First-principles data

K3 Pm2 Sm1 Te6 (C2/m) | r²SCAN+rVV10 | heat of formation -1.67 eV per atom
Au2 Ni4 Sn7 (C2/m) | r²SCAN | heat of formation -0.16 eV per atom
Sr2MgIr2 (C2/c) | r²SCAN | heat of formation -0.28 eV per atom
C12H16N2O4 (P-1) | r²SCAN+rVV10 | heat of formation -0.24 eV per atom
Ba1 F1 I1 O3 (P21/c) | r²SCAN+rVV10 | heat of formation -1.97 eV per atom
Ga3 La2 Si2 (C2/m) | r²SCAN | heat of formation -0.54 eV per atom
Bi2 Ca1 Zn1 (P4/nmm) | r²SCAN+rVV10 | heat of formation -0.47 eV per atom
Hf1 Mn1 Ti4 (C2/m) | r²SCAN | heat of formation -0.01 eV per atom
Mn1 S14 Sn2 Y6 (P3) | r²SCAN | heat of formation -1.77 eV per atom
Ba2 F2 O2 (C2/m) | r²SCAN | heat of formation -3.12 eV per atom
Au2 Cu3 Pd4 (C2/m) | r²SCAN | heat of formation -0.11 eV per atom
Cu2 Zn7 Zr3 (R-3m) | r²SCAN | heat of formation -0.29 eV per atom
Pt1 Rh5 Ta2 (Pbam) | r²SCAN | heat of formation -0.69 eV per atom
ErIBr2 (C2/m) | r²SCAN+rVV10 | heat of formation -1.95 eV per atom
Cr1 O5 Sn2 (P-1) | r²SCAN+U | heat of formation -1.83 eV per atom
BaPd5Ag7 (Imm2) | r²SCAN | heat of formation -0.19 eV per atom
Ag1 Br12 Pb5 (C2/m) | r²SCAN+rVV10 | heat of formation -0.88 eV per atom
Cu2CdTe3O8Cl2 (P2/c) | r²SCAN+rVV10 | heat of formation -1.10 eV per atom
Bi1 S1 Ti2 (R3m) | r²SCAN | heat of formation -0.84 eV per atom
Ga1 Pt4 Sb1 (P4/mmm) | r²SCAN | heat of formation -0.44 eV per atom
Cl4 Co1 Cs1 Na1 (P21/m) | r²SCAN+U+rVV10 | heat of formation -1.70 eV per atom
Sr2La2CuTi3O12 (P4/mmm) | r²SCAN+U | heat of formation -3.26 eV per atom
La3 Mg5 (Cmmm) | r²SCAN | heat of formation -0.08 eV per atom
C8H15AlN4O8P2 (P-1) | r²SCAN+rVV10 | heat of formation -0.89 eV per atom
La4 Pt3 Si1 (Pmm2) | r²SCAN | heat of formation -1.14 eV per atom
Ba2 N4 Na1 Tc1 (Pmmn) | r²SCAN | heat of formation -0.78 eV per atom
Al3 Au7 (P63mc) | r²SCAN | heat of formation -0.28 eV per atom
Co2 Ir2 Rh1 (Cmmm) | r²SCAN | heat of formation 0.04 eV per atom
As1 Nb1 Sc1 (Pnma) | r²SCAN | heat of formation -1.00 eV per atom
Bi2MnGaO6 (P1) | r²SCAN+U | heat of formation -1.70 eV per atom
Fe1 O8 P2 Ti1 (P1) | r²SCAN+U | heat of formation -2.58 eV per atom
Au3 Ba2 Bi4 Cu1 (P-4m2) | r²SCAN+rVV10 | heat of formation -0.51 eV per atom